First-principles data

Within HSE06@PBE, SnGe3Si2N8 (space group #6) (uniaxial strain ∥ [100]: -0.5%) is found to have a calculated band gap of 3.59 eV.